At the PET-MAD-S 1.6 (machine-learned potential) level, Zr₂W₃N₅ in P6̄m2 shows an arithmetic mean of the Voigt and Reuss shear moduli of 150.7 GPa, a Hill Young's modulus EH of 378.1 GPa, a C11 of 467.3 GPa, a C12 of 178.3 GPa, a C13 of 122.1 GPa and a C33 of 532.0 GPa. According to EAM (force field), CoPd₅ in Cmmm has an arithmetic mean of the Voigt and Reuss shear moduli of 57.95 GPa, a Hill Young's modulus EH of 158.7 GPa, an isotropic Poisson ratio (VRH) of 0.369, a polycrystalline longitudinal sound velocity of 4.931 km/s, a shear sound speed (polycrystalline) of 2.244 km/s and a Debye temperature from elastic constants of 310.9 K.